Calculated properties

[QSGW with the vertex] γ-InSe (R3m, #160): vertex-corrected QSGW band gap = 1.48 eV, minimum direct band gap from QSGW with vertex corrections = 1.48 eV [measured: band gap = 1.25 eV (γ, single crystal, 298 K, PL peak energy, exfoliated multilayer flake about 20 nm thick, photoluminescence), smallest direct gap = 1.35 eV (rhombohedral)]
[DFT-r2SCAN] Zr₃Ir₂Au₃Cd (Cm, #8): density ρ = 13.64 g/cm3, cohesive energy = 5.36 eV per atom, total DOS at the Fermi energy = 0.318 per eV per atom
[DFT-r2SCAN] Cu11ZnGa4 (Pm-3m): formation energy from the elements = -0.1 eV per atom
[DFT-HSE06] MgAl3As3Te (Pmc21): theoretical bandgap energy = 2.3 eV